| Formula | Theory | Remark | Formation energy w.r.t. CH4(g) + H2(g) [eV] |
|---|---|---|---|
| CCCHCHCCC on Ru(0001) | RPBE//rev-vdW-DF2 | the same calculation in rev-vdW-DF2 missed its lab check | 10.51 |